Calculated properties

* NaTlCdS2 (C2/m): PET-OMAD-S (machine-learned potential) lowest optical phonon at the zone centre (negative if imaginary) 31.72 cm⁻¹
* Zr2GaN (#160): MACE-MPA-0 (machine-learned potential) volume 16.2 Å³/atom
* MgSn2Te3 (#164): GGA-PBEsol elastic constant C33 68.66 GPa, elastic constant C44 35.60 GPa, Poisson's ratio (Hill average) 0.276, longitudinal speed of sound in a polycrystal 3.687 km/s, transverse speed of sound in a polycrystal 2.051 km/s, elastic Debye temperature 220.3 K
* Cu2AuAsSe4 (I-42m): r²SCAN (remark: doubtful: the cell and its end members may not have kept one structure) energy of mixing from Cu3AsSe4 and Au3AsSe4 in the I-42m structure -4.212 meV/atom
* Hf2GeN4 (#122), under uniaxial strain of +2.4% in the [001] direction: r2SCAN+D3(BJ)-ATM+SOC calculated band gap 2.13 eV
* In2SnTe (#122): M06-SX calculated smallest direct gap 0.378 eV
* Zr2Ti2SnSb (#107): GGA-PBEsol lowest optical phonon at the zone centre (negative if imaginary) 90.75 cm⁻¹
* ordered In0.2Ga0.6Al0.2P (#160): B3LYP calculated smallest direct gap 2.054 eV
* SnTiSe2Te2 (#10): optB88-vdW volume 29.0 Å³/atom
* ScTaC2 (#166): HSE (remark: without LO-TO splitting) highest zone-center phonon frequency 740 cm-1
* CsRbAuBi (#40): GAM mean electron effective mass 0.18 m_e
* ordered ZnS0.25Se0.25Te0.5 (#160): PET-OMat-S (machine-learned potential) bulk modulus 50 GPa
* Ba2CaTe3 (#164): PET-OMAD-S (machine-learned potential) shear modulus (Hill average) 19.88 GPa, Young's modulus (Hill average) 49.82 GPa, elastic constant C11 56.52 GPa, elastic constant C12 19.74 GPa, elastic constant C13 23.58 GPa, elastic constant C33 55.58 GPa
* ordered LiSrBr0.5Cl2.5 (#1), in the unit cell of Li2Ca2BrCl5: HSE (remark: without LO-TO splitting) highest zone-center phonon frequency 304 cm-1
* IrAg2CuAl4 (#156): DFT-LDA density of states within about 0.2 eV of the Fermi level 0.229 states/eV per atom
* Sc2Cu2C (#166), in the unit cell of Sc2Ag2C: HSE calculated band gap 0.00 eV
* ordered In0.25Ga0.75As (#25), biaxially strained by -1% in the (010) plane: DFT-LDA energy relative to the unstrained cell 2.130 meV/atom, mean in-plane stress, positive in tension -1.472 GPa
* Rb2CaCl2I2 (#139), biaxially strained by +2% in the (001) plane: GGA-PBEsol calculated band gap 4.02 eV
* Zr2WIn (P4/mmm): HSE density of states within about 0.2 eV of the Fermi level 0.411 states/eV per atom, mean Fermi velocity 5.194 10⁵ m/s, shear modulus (Hill average) 52.81 GPa, Young's modulus (Hill average) 139.7 GPa, elastic constant C11 222.4 GPa, elastic constant C12 99.67 GPa
* arsenopyrite-type FeAsTe, under uniaxial strain of -1% in the [010] direction: HSE calculated smallest direct gap 1.666 eV, energy relative to the unstrained cell 1.489 meV/atom, uniaxial stress, positive in tension -2.739 GPa
* Cd4SSe2Te (P-4m2), at 2 GPa: HSE lowest optical phonon at the zone centre (negative if imaginary) 31.17 cm⁻¹
* Ta2VB4 (#71): GGA-PBEsol volume 9.7 Å³/atom
* CsSnS3 (#2): GGA-PBEsol formation energy -0.76 eV/atom
* SrCaHg4 (Cm): GGA-PBEsol density 9.971 g/cm³, mean distance to the nearest neighbour 3.022 Å, mean distance from Ca to its 14 nearest neighbours 3.439 Å, mean distance from Sr to its 14 nearest neighbours 3.448 Å